Relaxed structures from a DFT study of the reaction MeOH → OMe* + H* (dissociative adsorption) on bare anatase TiO2(101)

They can include metastable forms, forms that only their symmetry keeps from distorting, and reference structures, such as a clean host or a free molecule. Many lattices were held, and may come from another functional. Learned potentials proposed many of the starting structures, and made any amorphous part.

A slab (1 C, 4 H, 97 O and 48 Ti atoms), relaxed in r2SCAN+rVV10 with the first 36 atoms held:
150
Lattice="11.3252 0 0 0 10.2475 0 0 0 27.5" pbc="T T F"
O 3.773 1.525 6
O 7.548 1.525 6
O 11.323 1.525 6
O 1.885 6.649 6
O 5.661 6.649 6
O 9.436 6.649 6
O 1.886 3.627 6.66
O 5.661 3.627 6.66
O 9.436 3.627 6.66
O 3.773 8.751 6.66
O 7.548 8.751 6.66
O 11.323 8.751 6.66
Ti 3.774 3.12 6.878
Ti 7.549 3.12 6.878
Ti 11.324 3.12 6.878
Ti 1.886 8.243 6.878
Ti 5.661 8.243 6.878
Ti 9.436 8.243 6.878
Ti 3.773 0.345 7.408
Ti 7.548 0.345 7.408
Ti 11.323 0.345 7.408
O 3.773 5.083 7.402
O 7.548 5.083 7.402
O 11.323 5.083 7.402
Ti 1.885 5.469 7.408
Ti 5.66 5.469 7.408
Ti 9.435 5.469 7.408
O 1.886 10.207 7.402
O 5.661 10.207 7.402
O 9.436 10.207 7.402
O 3.773 2.171 8.378
O 7.549 2.171 8.378
O 11.324 2.171 8.378
O 1.886 7.295 8.378
O 5.661 7.295 8.378
O 9.436 7.295 8.378
O 7.549 10.166 9.448
O 1.887 5.034 9.468
O 5.659 5.039 9.452
O 9.439 5.039 9.452
O 3.774 10.168 9.451
O 11.323 10.168 9.452
Ti 3.775 1.672 10.32
Ti 7.549 1.673 10.32
Ti 11.324 1.671 10.321
Ti 1.886 6.771 10.305
Ti 5.661 6.796 10.321
Ti 9.438 6.795 10.321
O 1.887 2.073 10.375
O 5.661 2.072 10.371
O 9.438 2.072 10.372
O 0.002 7.19 10.373
O 3.77 7.19 10.372
O 7.549 7.193 10.368
O 7.55 3.565 10.95
O 1.886 8.689 10.933
O 5.659 8.689 10.936
O 9.438 8.689 10.937
O -0.001 3.563 10.957
O 3.774 3.563 10.957
Ti 1.887 3.927 11.048
Ti 5.661 3.954 10.994
Ti 9.438 3.953 10.995
Ti 0.006 9.071 10.991
Ti 3.765 9.071 10.988
Ti 7.548 9.072 10.984
O 0.013 0.616 11.848
O 3.761 0.616 11.846
O 7.549 0.611 11.838
O 5.662 5.736 11.843
O 9.436 5.736 11.843
O 1.885 5.733 11.853
O 1.887 3.525 13.018
O 5.654 3.536 12.965
O 9.447 3.534 12.966
O 0 8.665 12.953
O 3.773 8.664 12.951
O 7.55 8.658 12.95
Ti 3.779 0.205 13.802
Ti 7.549 0.2 13.802
Ti 11.32 0.204 13.806
Ti 1.885 5.292 13.766
Ti 5.662 5.324 13.814
Ti 9.438 5.322 13.814
O 1.887 0.59 13.913
O 5.66 0.589 13.856
O 9.439 0.591 13.855
O 0.002 5.7 13.861
O 3.769 5.7 13.859
O 7.549 5.703 13.857
O 7.549 2.08 14.419
O 1.886 7.209 14.413
O 5.66 7.2 14.426
O 9.438 7.2 14.425
O 0 2.069 14.49
O 3.777 2.071 14.478
Ti 5.663 2.483 14.491
Ti 9.434 2.482 14.493
Ti 0.01 7.595 14.472
Ti 3.76 7.592 14.469
Ti 7.549 7.603 14.474
Ti 1.888 2.415 14.665
O 3.781 9.353 15.335
O 7.55 9.358 15.334
O 11.314 9.353 15.336
O 5.659 4.243 15.354
O 9.435 4.243 15.355
O 1.883 4.28 15.39
O 5.703 2.005 16.432
O 9.39 2.004 16.436
O 0.008 7.117 16.419
O 3.762 7.115 16.415
O 7.549 7.11 16.426
O 1.904 2.074 16.578
Ti 1.886 3.864 17.255
Ti 3.789 8.978 17.342
O 5.674 9.335 17.343
O 9.422 9.336 17.349
Ti 5.655 3.834 17.397
Ti 9.441 3.835 17.397
O 3.772 4.237 17.396
O 7.547 4.222 17.403
O 11.323 4.236 17.391
Ti 7.548 8.937 17.382
Ti 11.305 8.974 17.353
O 1.883 9.39 17.366
Ti 5.679 1.051 17.925
Ti 9.415 1.052 17.932
Ti 0.004 6.198 17.932
Ti 3.766 6.2 17.931
Ti 7.547 6.171 17.93
O 3.827 0.542 18.127
O 11.269 0.547 18.127
O 7.546 0.521 18.191
O 1.885 5.686 18.178
O 5.657 5.677 18.163
O 9.438 5.676 18.164
Ti 1.877 0.864 18.33
O 5.647 2.654 18.805
O 9.447 2.657 18.807
O 3.776 7.812 18.78
O 7.545 7.775 18.801
O 11.319 7.807 18.784
O 1.867 2.764 18.926
H 1.83 3.028 19.848
O 1.959 0.298 20.007
H 3.739 9.757 20.66
C 2.739 10.005 21.035
H 2.266 9.088 21.401
H 2.823 0.476 21.858

A slab (1 C, 4 H, 97 O and 48 Ti atoms), relaxed in r2SCAN+rVV10 with the first 36 atoms held:
150
Lattice="11.3252 0 0 0 10.2475 0 0 0 27.5" pbc="T T F"
O 3.773 1.525 6
O 7.548 1.525 6
O 11.323 1.525 6
O 1.885 6.649 6
O 5.661 6.649 6
O 9.436 6.649 6
O 1.886 3.627 6.66
O 5.661 3.627 6.66
O 9.436 3.627 6.66
O 3.773 8.751 6.66
O 7.548 8.751 6.66
O 11.323 8.751 6.66
Ti 3.774 3.12 6.878
Ti 7.549 3.12 6.878
Ti 11.324 3.12 6.878
Ti 1.886 8.243 6.878
Ti 5.661 8.243 6.878
Ti 9.436 8.243 6.878
Ti 3.773 0.345 7.408
Ti 7.548 0.345 7.408
Ti 11.323 0.345 7.408
O 3.773 5.083 7.402
O 7.548 5.083 7.402
O 11.323 5.083 7.402
Ti 1.885 5.469 7.408
Ti 5.66 5.469 7.408
Ti 9.435 5.469 7.408
O 1.886 10.207 7.402
O 5.661 10.207 7.402
O 9.436 10.207 7.402
O 3.773 2.171 8.378
O 7.549 2.171 8.378
O 11.324 2.171 8.378
O 1.886 7.295 8.378
O 5.661 7.295 8.378
O 9.436 7.295 8.378
O 1.885 5.043 9.45
O 9.435 5.041 9.448
O 5.662 5.043 9.451
O -0.001 10.162 9.45
O 3.774 10.158 9.466
O 7.547 10.161 9.453
Ti 3.778 1.633 10.315
Ti 7.545 1.668 10.322
Ti 11.322 1.67 10.32
Ti 1.891 6.805 10.307
Ti 5.66 6.795 10.321
Ti 9.436 6.795 10.32
O 1.887 2.067 10.369
O 5.66 2.064 10.371
O 9.436 2.067 10.368
O 0 7.193 10.371
O 3.773 7.193 10.379
O 7.548 7.194 10.372
O 3.774 3.566 10.933
O 7.547 3.563 10.938
O 11.324 3.562 10.939
O 1.885 8.686 10.949
O 9.436 8.688 10.948
Ti 1.897 3.934 10.976
Ti 5.651 3.946 10.986
Ti 9.434 3.947 10.983
O 5.662 8.687 10.954
Ti 7.546 9.075 10.996
Ti 11.323 9.075 10.99
Ti 3.775 9.06 11.065
O 7.551 0.609 11.846
O 11.323 0.608 11.842
O 1.894 5.738 11.843
O 5.655 5.734 11.846
O 9.437 5.732 11.841
O 3.771 0.613 11.856
O 1.89 3.535 12.951
O 5.655 3.532 12.952
O 9.431 3.53 12.953
O 3.772 8.649 13.002
O 0.004 8.654 12.962
O 7.541 8.653 12.968
Ti 3.781 0.128 13.82
Ti 7.541 0.191 13.817
Ti 11.313 0.191 13.812
Ti 5.66 5.322 13.804
Ti 9.436 5.318 13.803
Ti 1.899 5.358 13.751
O 1.886 0.572 13.864
O 5.659 0.572 13.859
O 9.433 0.571 13.86
O 0.002 5.708 13.858
O 3.771 5.7 13.899
O 7.548 5.701 13.866
O 3.769 2.074 14.441
O 7.548 2.069 14.428
O 11.321 2.07 14.417
Ti 1.897 2.44 14.442
O 9.434 7.199 14.415
Ti 5.644 2.466 14.468
Ti 9.431 2.473 14.474
O 1.884 7.192 14.47
O 5.663 7.189 14.464
Ti 7.546 7.597 14.492
Ti 11.319 7.597 14.483
Ti 3.78 7.555 14.69
O 1.881 4.236 15.333
O 5.667 4.221 15.339
O 9.448 4.225 15.343
O 3.784 9.377 15.388
O 7.547 9.354 15.362
O 11.318 9.358 15.355
O 1.843 2.001 16.431
O 5.669 1.977 16.417
O 9.441 1.972 16.429
O 7.577 7.11 16.439
O 11.256 7.122 16.429
O 3.788 7.14 16.532
Ti 1.922 3.953 17.208
Ti 5.677 3.827 17.356
Ti 9.445 3.796 17.383
O 0.001 4.178 17.39
O 3.78 4.225 17.363
O 7.562 4.193 17.36
Ti 3.794 8.86 17.43
Ti 7.538 8.935 17.403
Ti 11.304 8.933 17.392
O 5.665 9.319 17.435
O 9.444 9.33 17.416
O 1.884 9.358 17.367
Ti 1.897 0.97 17.857
Ti 5.648 1.046 17.921
Ti 9.43 1.037 17.934
Ti 7.568 6.156 17.937
Ti 11.3 6.158 17.918
O 1.843 5.685 18.027
O 7.548 0.54 18.146
O 0.019 0.551 18.165
O 3.761 0.565 18.154
O 5.715 5.644 18.16
O 9.439 5.628 18.182
Ti 3.816 6.07 18.36
O 9.435 2.632 18.807
O 5.633 2.65 18.785
O 0.019 7.758 18.801
O 7.564 7.759 18.81
O 2.009 2.689 18.858
O 3.745 7.841 18.908
H 2.781 2.909 19.401
O 3.587 5.37 20.005
H 1.698 5.234 20.808
C 2.692 5.638 21.051
H 2.603 6.719 21.211
H 3.049 5.161 21.969

A slab (1 C, 4 H, 97 O and 48 Ti atoms), relaxed in r2SCAN+rVV10 with the first 36 atoms held:
150
Lattice="11.3252 0 0 0 10.2475 0 0 0 27.5" pbc="T T F"
O 3.773 1.525 6
O 7.548 1.525 6
O 11.323 1.525 6
O 1.886 6.649 6
O 5.661 6.649 6
O 9.436 6.649 6
O 1.886 3.627 6.66
O 5.661 3.627 6.66
O 9.436 3.627 6.66
O 3.773 8.751 6.66
O 7.548 8.751 6.66
O 11.323 8.751 6.66
Ti 3.774 3.12 6.878
Ti 7.549 3.12 6.878
Ti 11.324 3.12 6.878
Ti 1.886 8.243 6.878
Ti 5.661 8.243 6.878
Ti 9.436 8.243 6.878
Ti 3.773 0.345 7.408
Ti 7.548 0.345 7.408
Ti 11.323 0.345 7.408
O 3.773 5.083 7.402
O 7.548 5.083 7.402
O 11.324 5.083 7.402
Ti 1.885 5.469 7.408
Ti 5.66 5.469 7.408
Ti 9.435 5.469 7.408
O 1.886 10.207 7.402
O 5.661 10.207 7.402
O 9.436 10.207 7.402
O 3.774 2.171 8.378
O 7.549 2.171 8.378
O 11.324 2.171 8.378
O 1.886 7.295 8.378
O 5.661 7.295 8.378
O 9.436 7.295 8.378
O 7.549 10.166 9.447
O 1.887 5.034 9.467
O 5.659 5.039 9.451
O 9.438 5.038 9.451
O 3.774 10.167 9.452
O 11.324 10.168 9.452
Ti 3.775 1.672 10.32
Ti 7.549 1.673 10.319
Ti 11.323 1.671 10.32
Ti 1.887 6.772 10.304
Ti 5.66 6.796 10.321
Ti 9.439 6.796 10.321
O 1.887 2.073 10.374
O 5.661 2.072 10.37
O 9.437 2.072 10.371
O 0.002 7.191 10.37
O 3.771 7.191 10.371
O 7.549 7.194 10.365
O 7.549 3.565 10.95
O 1.886 8.688 10.936
O 5.66 8.689 10.938
O 9.438 8.689 10.938
O -0.001 3.563 10.957
O 3.774 3.563 10.957
Ti 1.886 3.927 11.047
Ti 5.661 3.954 10.994
Ti 9.437 3.953 10.994
Ti 0.006 9.071 10.99
Ti 3.765 9.072 10.99
Ti 7.548 9.072 10.983
O 0.013 0.616 11.847
O 3.761 0.616 11.847
O 7.55 0.61 11.838
O 5.662 5.736 11.842
O 9.436 5.736 11.841
O 1.886 5.734 11.851
O 7.55 8.657 12.95
O 1.886 3.526 13.017
O 5.653 3.535 12.964
O 9.445 3.534 12.965
O 0 8.664 12.953
O 3.775 8.664 12.953
Ti 3.778 0.203 13.804
Ti 7.548 0.2 13.801
Ti 11.319 0.204 13.804
Ti 1.887 5.29 13.765
Ti 5.663 5.324 13.813
Ti 9.438 5.322 13.814
O 1.887 0.59 13.911
O 5.659 0.588 13.857
O 9.439 0.589 13.857
O 0.004 5.7 13.857
O 3.77 5.7 13.857
O 7.55 5.703 13.855
O 7.549 2.08 14.414
O 1.887 7.208 14.412
O 5.661 7.198 14.428
O 9.439 7.198 14.427
O 3.776 2.07 14.482
O 11.323 2.069 14.483
Ti 5.662 2.483 14.49
Ti 9.433 2.481 14.49
Ti 0.011 7.592 14.469
Ti 3.761 7.59 14.469
Ti 7.549 7.602 14.473
Ti 1.885 2.413 14.665
O 3.778 9.352 15.338
O 7.55 9.356 15.333
O 11.32 9.352 15.337
O 5.659 4.243 15.353
O 9.438 4.244 15.353
O 1.887 4.281 15.391
O 5.71 2.005 16.432
O 9.387 2.006 16.431
O 0.013 7.114 16.416
O 3.761 7.113 16.416
O 7.55 7.108 16.425
O 1.889 2.073 16.573
Ti 1.889 3.854 17.253
Ti 3.796 8.976 17.345
Ti 11.302 8.976 17.346
O 5.676 9.33 17.343
O 9.421 9.33 17.344
Ti 5.658 3.832 17.396
Ti 9.444 3.834 17.395
O 0.001 4.233 17.394
O 3.772 4.232 17.396
O 7.549 4.22 17.401
Ti 7.549 8.933 17.381
O 1.886 9.39 17.385
Ti 5.682 1.05 17.926
Ti 9.415 1.051 17.925
Ti 0.009 6.195 17.929
Ti 3.766 6.195 17.93
Ti 7.549 6.167 17.928
O 3.833 0.543 18.115
O 11.264 0.546 18.11
O 7.549 0.516 18.19
O 1.887 5.683 18.182
O 5.659 5.674 18.162
O 9.44 5.674 18.162
Ti 1.885 0.851 18.35
O 5.65 2.653 18.805
O 9.449 2.653 18.804
O 3.782 7.806 18.782
O 7.549 7.771 18.801
O 11.318 7.807 18.782
O 1.884 2.75 18.93
H 1.888 3.014 19.853
O 1.889 0.263 20.009
H 1.155 8.816 20.886
H 2.924 9.014 20.945
C 1.966 9.538 21.017
H 1.879 10.021 21.995
